Calculated properties

Ni3Pt4CoSi4 (Pm), neutral hydrogen at an interstitial site, 24 atoms/cell
functional: optB88-vdW
density of states within about 0.4 eV of the Fermi level: 0.262 states/eV per atom

ZnRh9Ti2 (P4/mmm)
functional: r2SCAN+D3(BJ)-ATM
density of states within about 0.4 eV of the Fermi level: 0.848 states/eV per atom